When intermetallic Dy2Fe12Al5 (No. 160) is calculated with GGA-PBE, the V/N is 13.9 Å3/atom. When CoS2 (Pa-3) (spins alternating (001) planes) is calculated with GGA-PBEsol, the density ρ is 5.242 g/cm3 and the average distance from each atom to its closest neighbor is 2.232 Å. When CoS2 (cattierite, Pa-3) is measured, the density is 4.82 g/cm³ (from X-ray cell). When Cs2CrCl4 (I4/mmm) (+2% biaxial strain in the (001) plane) is calculated with SevenNet-l3i5 (machine-learned potential), the V/N is 33.5 Å3/atom. We ran GGA-PBE on TiBiFe2O6 (R3) (-0.75% uniaxial strain along [11-20]) (remark: doubtful: the cells may differ in a second way, such as a distortion that only some of them made, so their differences needn't come from the stated change) and found that its magnetization M is 0.04 μB per atom. We ran GGA-PBEsol on full-Heusler MnRu2Si (+3% equibiaxial strain in (001)) and found that its density ρ is 9.161 g/cm3, its average distance from each atom to its closest neighbor is 2.562 Å, its min. Si–1NN distance is 2.562 Å, its longest Si–X distance (X = first-shell neighbor) is 2.562 Å and its out-of-plane strain ε⊥ for the (001) orientation is -2.507 %. We ran GGA-PBEsol on the titanium tantalum germanide TiTaGe2 (No. 38) and found that its V/N is 16.1 Å3/atom. When TiZrCN (No. 123) (-1.5% [100] uniaxial strain) is calculated with SevenNet-0 (machine-learned potential), the V/N is 11.4 Å3/atom. When intermetallic LuYHg6 (No. 166) is calculated with MACE-MPA-0 (machine-learned potential), the C44 is 9.03 GPa, the Voigt-Reuss-Hill Poisson ratio ν_VRH is 0.411, the longitudinal acoustic velocity (polycrystalline average) is 2.336 km s⁻¹, the isotropic aggregate VS is 0.907 km s⁻¹ and the Debye temperature from elastic constants is 107.0 K.